Simulation summary

AuPtSn4 [P4/mmm], (101) facet, film thickness 7.6 Å by N12 (remark: doubtful: it includes the strain energy of another functional's geometry) → surface energy per unit area 0.42 J m-2